DFT (r2SCAN) predicts that LiZnSCl [R3m] has a formation enthalpy of -1.46 eV atom⁻¹.

rev-vdW-DF2 gives AgPdAuSiSe4 [Iba2] a formation enthalpy of -0.24 eV atom⁻¹.

r2SCAN+rVV10 gives ordered TaNb2Ga0.5Al1.5 [Amm2] a formation enthalpy of -0.37 eV atom⁻¹.

hybrid DFT (HSE06) gives BeGe4O9 [C2/m] a formation enthalpy of -1.85 eV atom⁻¹.

DFT (r2SCAN) gives CuInSeS [Pmm2] a formation enthalpy of -0.59 eV atom⁻¹.

DFT (r2SCAN) predicts that KHfTe2 [R-3m] has a formation enthalpy of -1.05 eV atom⁻¹.

r2SCAN+rVV10 predicts that ErCl3 (erbium chloride) [Fddd] has a formation enthalpy of -2.68 eV atom⁻¹. In the lab, ErCl3 (C2/m) shows a formation enthalpy of -998.7 kJ/mol (298 K).

r2SCAN+U gives K2MnV2O7 [P-421m] a formation enthalpy of -2.39 eV atom⁻¹.

DFT (r2SCAN) predicts that ScZrN2 [P4/nmm] has a formation enthalpy of -2.10 eV atom⁻¹.

DFT (r2SCAN) gives AlN (aluminum nitride) [P6_122] a formation enthalpy of -0.89 eV atom⁻¹. Experiment gives AlN (hexagonal, P63mc) a formation enthalpy of -318 kJ/mol, or -1.648 eV/atom (298 K).

r2SCAN+rVV10 gives Ag2HgGeSe3S [Cm] a formation enthalpy of -0.23 eV atom⁻¹.

r2SCAN+rVV10 gives ordered Ir2Te0.5Se2.5 [P2_12_12] a formation enthalpy of -0.28 eV atom⁻¹.

hybrid DFT (HSE06) gives BaGa2SnO6 [C2/m] a formation enthalpy of -2.07 eV atom⁻¹.

DFT (r2SCAN) predicts that SnGeSi4 [P-3m1] has a formation enthalpy of 0.10 eV atom⁻¹.

r2SCAN+rVV10 gives HgBiSb [C2/m] a formation enthalpy of 0.05 eV atom⁻¹.

DFT (r2SCAN) gives ZnGa3ON3 [R3m] a formation enthalpy of -0.87 eV atom⁻¹.

r2SCAN+rVV10 gives Pb7Bi4Te11Se2 [P-3m1] a formation enthalpy of -0.42 eV atom⁻¹.

DFT (r2SCAN) gives SrAgAl4Si2 [R-3m] a formation enthalpy of -0.22 eV atom⁻¹.

DFT (r2SCAN) predicts that Be3Si6H8F6 [C2] has a formation enthalpy of -1.31 eV atom⁻¹.

DFT (r2SCAN) predicts that VFe4CoSi2 [R3m] has a formation enthalpy of -0.31 eV atom⁻¹.

r2SCAN+U predicts that MnPdO4 [P2/c] has a formation enthalpy of -1.16 eV atom⁻¹.

DFT (r2SCAN) predicts that Pt2B [P4_2/mnm] has a formation enthalpy of -0.21 eV atom⁻¹.

DFT (r2SCAN) predicts that Ba7Hf(BO3)6 [R-3] has a formation enthalpy of -3.10 eV atom⁻¹.

DFT (r2SCAN) gives Mg2BeB2C [P-6m2] a formation enthalpy of -0.05 eV atom⁻¹.

DFT (PBEsol) predicts that TiMoSi4 [P4/mmm] has a formation enthalpy of -0.55 eV atom⁻¹.

DFT (PBEsol) gives ScHf2TiN4 [Cmmm] a formation enthalpy of -1.97 eV atom⁻¹.

r2SCAN+U+rVV10 predicts that BeCo2O4 [Fd-3m] has a formation enthalpy of -1.73 eV atom⁻¹.

DFT (r2SCAN) predicts that ScRh2In [Fm-3m] has a formation enthalpy of -0.93 eV atom⁻¹.

r2SCAN+U predicts that RaCr2VO6 [Cmcm] has a formation enthalpy of -2.58 eV atom⁻¹.

optB86b-vdW predicts that PdPb3Bi2 [P4/mmm] has a formation enthalpy of -0.09 eV atom⁻¹.

r2SCAN+rVV10 gives Sb2SeS2 [R-3m] a formation enthalpy of -0.23 eV atom⁻¹.

DFT (r2SCAN) predicts that Th5AlSi2 [I4/mcm] has a formation enthalpy of -0.46 eV atom⁻¹.